Crystal	Symmetry	System	Theory	Remark	Result	measured
Zr₂BrCl₃I₄	No. 1	-	r²SCAN0	doubtful: it includes the strain energy of another functional's geometry	energy relative to the composition-weighted average of ZrBr₂I₂ and ZrCl₂I₂ in their C2/c forms 0.417 meV per atom	-
Zr₂Hf₃Se₆Te₄	No. 156	Sn_Zr (site 1 of 2), 1 in 6	PET-OMat-S (machine-learned potential)	doubtful: it includes the strain energy of another functional's geometry	substitution energy E_sub 3.07 eV	-
Zr2Zn3	P4/mbm	neutral Zr interstitial, 30-atom cell	optB88-vdW	-	average DOS within approximately ±0.4 eV of the Fermi level 0.687 states/eV per atom	-
Al₄CuRu₄Nb	No. 38	V_Al⁰ (next to 2 Cu and 6 Ru), 40-atom cell	HSE06	-	average DOS within approximately ±0.4 eV of the Fermi level 0.217 states/eV per atom	-
CdTl₂GeS₄(100)	No. 121	7.7 Å film	HSE06	-	theoretical band gap 2.05 eV	-
Zr₃Hf₄N₇	No. 12	V_N⁰ (site 4 of 4), 42-atom cell, from the pure elements	N12	doubtful: it includes the strain energy of another functional's geometry	E_form 3.06 eV	-
Al₅NiPtBa	No. 44	-	PBEsol	-	average DOS within approximately ±0.2 eV of the Fermi level 0.325 states/eV per atom; Hill shear modulus 52.54 GPa; Hill-averaged Young's modulus 129.1 GPa; ν_H 0.228; aggregate compressional wave velocity V_P 5.062 km s⁻¹; transverse sound velocity v_t of the polycrystalline aggregate 3.004 km s⁻¹	-
InSc₃Y₂N₆	No. 25	Scᵢ⁰, 24-atom cell, from the pure elements	TPSS	doubtful: it includes the strain energy of another functional's geometry	E_form 4.76 eV	-
Mo₃Ta₂	No. 166	-	optB86b-vdW	doubtful: it includes the strain energy of another functional's geometry	formation enthalpy -0.17 eV per atom	-
ZnSr₂SeO₆	No. 225	-	LAK	doubtful: it includes the strain energy of another functional's geometry	formation enthalpy -2.06 eV per atom	-
Ba2Au3AgGa4	C222	Cs substituting for Ba, 1 in 6	WC	doubtful: it includes the strain energy of another functional's geometry	substitution energy E_sub 2.07 eV	-
Sr₂OTe	No. 63	Br_Te, 1 in 8	r²SCAN	doubtful	total spin magnetic moment of the cell 0.325 μ_B; maximum local spin moment 0.005 μ_B	-
Mo₃W₂(110)	No. 139	4.4 Å film	r²SCAN+SOC	-	average DOS within approximately ±0.2 eV of the Fermi level 0.936 states/eV per atom	-
Al₂In₃NP₄	No. 8	-	MACE-MPA-0+D3(BJ) (machine-learned potential)	without LO-TO splitting	ω_max(Γ) 605 1/cm	-
Ni₈Mo	No. 139	-	HISS	-	theoretical band gap 0.00 eV	-
Ruddlesden-Popper barium orthostannate	No. 139	Pd_Sn, 1 in 5	HSE06	-	unit-cell edge length a 4.131 Å; c 13.23 Å; average of the 6 shortest interatomic distances from the doping site 2.024 Å; ΔV/V (per-atom volumes) -1.259 %	-
neptunium triiodide(0001)	No. 176	6.8 Å film	PBEsol	not the ground state	net magnetic moment μ 1.00 μB/atom	-
Cu₂CeK₂S₄	No. 12	-	r²SCAN	-	formation enthalpy -1.39 eV per atom	-
rubidium hexaiodopalladate	No. 87	-	SevenNet-0 (machine-learned potential)	doubtful; without LO-TO splitting	ω_max(Γ) 140 1/cm	-
WMoSSe3	P2/m	sheet, 1 layer	MS1	-	hole effective mass m_h* harmonically averaged over directions 0.493 mₑ	-
high-temperature hexagonal barium aluminate	-	S_O (5-fold site), 1 in 24	DD-RSH-CAM	-	theoretical largest gap near E_F 7.107 eV; theoretical energy gap between occupied and unoccupied states 7.107 eV	undoped BaAl2O4 (P63): band gap = 5.8 eV (approximate)
Hf3Zr3Ga2O2	Cm	-	PBEsol	-	average volume per atom 16.2 Å^3/atom	-
GaIn₆N₂As₅	No. 160	Gaᵢ⁰, 42-atom cell	r²SCAN	-	maximum host-atom displacement 1.882 Å	-
CdKFCl₂	No. 11	Hᵢ⁰, 30-atom cell	optB86b-vdW	-	total spin magnetic moment of the cell 1 μ_B; maximum local spin moment 0.286 μ_B	-